We ran PBEsol on Rh on Mo(100) in pseudomorphic registry (remark: the same calculation in r2SCAN+rVV10 missed its lab check on wetting) and found that its per-atom energy of deposited monolayer 1 relative to the unstrained bulk metal (negative if the film wets the substrate) is -0.73 eV, its areal energy cost of depositing the first monolayer from the bulk metal (negative if favorable) is -1.19 J/m², its average energy per atom to desorb the whole first monolayer as free atoms is 7.40 eV and its ΔE_bury per atom (first ML beneath one substrate layer) is 1.17 eV.
We ran rev-vdW-DF2 on r²SCAN+rVV10 geometries on the reaction Si-O + H2O → Si-OH + H-O of one molecule with one Si-O bond in organosilicate glass (SiCOH) with two methyl groups to three Si (modelled as Si27C18O45H54) (at one 1.64 Å bond picked for a low product, with the attacked Si bonded to 3 O and 1 C, and the leaving O to 2 Si at an angle of 140° to the bond) (remark: the same calculation in r2SCAN+rVV10 missed its lab check on reaction energies; the glass is a bond-switching model) and found that its ΔrE relative to the infinitely separated molecule and glass, negative if exoergic is -0.45 eV.
We ran HSE06 on r²SCAN geometries on In on Si's site at the C core of the basal 90° Shockley partial in SiC (P63mc) (4H polytype, Burgers vector 1/3⟨1-100⟩, line along ⟨11-20⟩, glide plane (0001), core structure: glide set, with the double-period reconstruction, one defect per 12.3 Å of line) (remark: not checked against measurements) and found that its equilibrium charge state q at the dislocation core for EF = E_VBM + Eg/2 is -1 e, its most stable charge state in the bulk with the Fermi level at mid-gap is -1 e, its 0/-1 charge-state transition energy at the dislocation core, referenced to the bulk valence band edge is 0.70 eV and its bulk defect level (0/-1) above Ev is 0.37 eV.
We ran r2SCAN on a complex of In on the Ga site and H at an interstitial site (In_Ga–H_i) in β-Ga2O3 (charge +1, at a 6-fold site of Ga, C1 symmetry, local vibrational mode: the highest of 3, mainly a stretch of O-H) (remark: rough, as the stretch pulls hard on its neighbours) and found that its H→D isotope shift of the defect's harmonic vibrational frequency is -847.4 cm⁻¹, its ν(H)/ν(D) (harmonic, H → D at the defect) is 1.372 and its harmonic wavenumber shift Δν for ¹⁸O-for-¹⁶O substitution at one oxygen atom 1.00 Å from the defect's hydrogen is -10.5 cm⁻¹.
We ran r2SCAN on an In atom (bonded to 5 O; 2.95 Å from the defect) at an O vacancy holding two H (charge +2; as one H on metal and a hydroxyl; the missing O was bonded to 4 In; nearest metals In at 2.1 Å, In at 2.5 Å, In at 2.8 Å, In at 2.9 Å and In at 3.5 Å) in amorphous In2O3 (remark: not checked against measurements; a learned potential made the glass; without the cell's charged background, about 0.2 eV higher per unit of positive charge; with the core hole its sign may differ) and found that its In 1s binding energy shift without final-state effects, relative to the In average in the defect-free film is 0.50 eV and its initial-state indium 1s core-electron binding energy minus that of the same atom without the defect is 0.21 eV.
When a Σ17(223) symmetric grain boundary with a [1-10] tilt axis in FCC Cu is calculated with r2SCAN, the nearest-neighbour Cu–Cu spacing (minimum) is 2.36 angstrom.
We ran LAK + Boltzmann transport with a constant mean free path on W (Im-3m) (relaxed using the r2SCAN functional) (remark: the same calculation in r2SCAN missed its lab check; the mean Hall coefficient's sign depends on the scattering that is assumed) and found that its ordinary Hall coefficient for ωcτ ≪ 1 at 295 K (RH < 0 for electrons) is -1.23 ×10⁻¹⁰ m³/C.
When the second transition state in the aqueous cleavage of the Si-O bond of Si(OH)2F-OSi(OH)3 (a cluster model of SiO2) by acid hydrolysis with H3O⁺ (3 further explicit waters, etchant at 1 mol/L, associative path; at this point: H transfer) is calculated with B3LYP-D4/C-PCM, the Si(central)–O(leaving) bond length is 1.710 angstrom and the imaginary frequency magnitude is 396 cm⁻¹.
We ran PBEsol ΔSCF on r²SCAN+rVV10 geometries on an N atom (bonded to 3 C) of gaseous triethylamine (NEt3) (isolated molecular species) and found that its N 1s BE (vs. E_vac, one-point calibration to experiment) is 404.34 eV and its nitrogen 1s core-electron binding energy shift (ΔCEBE) from N bonded to 3 H in gaseous NH3 is -1.18 eV.
When a Ga atom (with a share of the trapped electrons; neighbours O at 1.85, 1.91 and 1.95 Å; nearest metal Ga at 2.37 Å; 1.92 Å from the defect) at an O vacancy (charge 0; the missing O was bonded to 3 Ga; nearest metals Ga at 1.7 Å, Ga at 1.9 Å, Ga at 2.4 Å, Ga at 2.8 Å and Zn at 3.3 Å) in amorphous phase of InGaZnO4 (3 K/ps quench) is calculated with r²SCAN ΔSCF (remark: not checked against measurements; a learned potential made the glass), the ΔBE(Ga 2p) relative to the Ga mean in the defect-free film is -0.17 eV.
We ran DD-r²SCAN + one-dimensional multiphonon theory with HSE06 coupling on a complex of F at an interstitial site and H at an interstitial site (F_i–H_i) in monoclinic HfO2 (total magnetic moment 1 μB for q = -1 and 0 μB for q = -2, metastable configuration at q = -1) (remark: one charge is never the lowest (negative U); the pair isn't bound at some charges; the host also self-traps holes; other routes probably dominate; near or past the s-wave limit, so it only shows fast capture; depends on where the coupling is taken; such values missed their lab check badly, and real capture can be far faster) and found that its hole trapping cross-section at room temperature, direct multiphonon mechanism, trap charge -2 before capture is 1.8e-18 cm².
When the Si vacancy (V_Si) in α-quartz SiO2 (charge -3, spin 1/2, about C1 symmetry, nucleus: O with 2 Si at 1.58 to 1.82 Å, part of the defect, 2.97 Å from the atom with the most spin) is calculated with HSE06 (remark: HSE06, which gave the structure, may spread the hole too far), the ¹⁷O Fermi contact term is 0.64 MHz, the axial component of the ¹⁷O hyperfine tensor, (A∥ − A_iso)/2 is -0.23 MHz, the quadrupolar coupling constant χ of oxygen-17 is -5.91 MHz, the electric field gradient asymmetry parameter is 0.17 and the integrated spin magnetization in the atom's Voronoi volume is -0.001 electrons.